Simulation summary

Task: estimate the Stillinger-Weber (force field) result for CdZn3SeTe3 (R3m).
Answer: frequency of the lowest Γ-point optical mode (negative values denote imaginary frequencies) 41.64 1/cm

Task: estimate the LDA result for HfSTe (P3m1).
Answer: ΔEf -1.2 eV/atom

Task: estimate the PBEsol result for Ti2SbS (R3m).
Answer: density of states within about 0.2 eV of the Fermi energy 0.659 states/eV per atom, average electron speed at the Fermi level 3.824 10⁵ m/s, VRH shear modulus G 70.98 GPa, modulus of elasticity (Hill average) 178.8 GPa, single-crystal elastic constant C11 198.6 GPa and single-crystal elastic constant C12 68.27 GPa

Q: What does AM05+U+SOC give for CaCoS2O8 (C2/m)?
A: The total magnetic moment per atom is 0.2 μB/atom.